First-principles data

[PBEsol] Cs2NO8I in I-4m2 (remark: doubtful: the average over energy may be far from the value at the Fermi level itself, and can even change the other way): electronic density of states near the Fermi level (within about 0.4 eV) = 0.640 states/eV per atom
[PBE] Ba2SrTi3O9 in Amm2 (remark: doubtful: it includes the strain energy of another functional's geometry): formation energy per atom = -3.1 eV per atom